First-principles data

Q: What does r2SCAN meta-GGA give for the Si_In–C_As pair in CuAu-I ordered In₀.₅Ga₀.₅As (compositionally ordered alloy) (remark: C_As–Si_In(0) can rearrange into a lower defect)?
A: The binding energy (positive if bound) for (C_As-Si_In)⁰ from C_As⁻¹ + Si_In⁺¹ is 0.35 eV.

Q: What does r2SCAN meta-GGA give for In on Ga's site next to a vacancy of Ga in beta-Ga2O3 (space group C2/m) (remark: In_Ga–v_Ga can rearrange into a lower defect)?
A: The (0/−1) level relative to the valence band maximum is 0.45 eV and the (−1/−2) level relative to the valence band maximum is 1.28 eV.